Formula  Case  Functional  Remark  Harmonic wavenumber [cm-1]
amorphous SiO2 surface with 4.1 OH groups per nm²  band of the scissor of CH2 bonded to two C (mixed with the antisymmetric deformation of CH3 bonded to C; one mode per cell) at the reacting site before the step O-H* + O-Si(nPr)Cl2* → (O)2Si(nPr)Cl* + HCl (earlier: Si(nPr)Cl3 binds at O-H and loses Cl as HCl), lateral cell size 1.5 nm²  rev-vdW-DF2  such values missed their lab check in r2SCAN+rVV10; one small patch, and a learned potential made the glass  1431